Computed values

Task: estimate the r2SCAN result for ThRu2SiC (Cmcm).
Answer: imaginary dielectric function ε2 (interband only) at 0.5 eV 46, imaginary dielectric function ε2 (interband only) at 0.75 eV 38, imaginary dielectric function ε2 (interband only) at 1 eV 32, imaginary dielectric function ε2 (interband only) at 1.25 eV 27, imaginary dielectric function ε2 (interband only) at 1.5 eV 22 and imaginary dielectric function ε2 (interband only) at 2 eV 19

Q: What does r2SCAN give for BaCaMgIn (F-43m)?
A: The imaginary dielectric function ε2 (interband only) at 0.5 eV is 48, the imaginary dielectric function ε2 (interband only) at 0.75 eV is 28, the imaginary dielectric function ε2 (interband only) at 1 eV is 24, the imaginary dielectric function ε2 (interband only) at 1.25 eV is 19, the imaginary dielectric function ε2 (interband only) at 1.5 eV is 19 and the imaginary dielectric function ε2 (interband only) at 2 eV is 18.